compound	space group	method	remark	formation energy per atom [eV/atom]
Ba$_{3}$SrAu$_{2}$O$_{4}$I$_{2}$	Cm, no. 8	MACE-MPA-0 (machine-learned potential)	-	-2.0
TiTaN$_{2}$	Pmmn, no. 59	DFT-HSE06	doubtful: it includes the strain energy of another functional's geometry	-1.5
Hf4CN2	I4/mmm	optB86b-vdW	doubtful: it includes the strain energy of another functional's geometry	-1.5
Zr$_{3}$IrRh$_{2}$Zn$_{3}$	P$\bar{6}$2m, no. 189	MACE-MPA-0 (machine-learned potential)	-	-0.6
ZrRuFeSn	F$\bar{4}$3m, no. 216	SevenNet-0 (machine-learned potential)	-	-0.4
NbMo$_{3}$CN	Imm2, no. 44	SevenNet-0 (machine-learned potential)	-	-0.4
Ca3BPO3	P63/mmc	MACE-MPA-0+D3(BJ) (machine-learned potential)	-	-2.5
AuNiS$_{2}$	R$\bar{3}$m, no. 166	DFT-r2SCAN	-	-0.3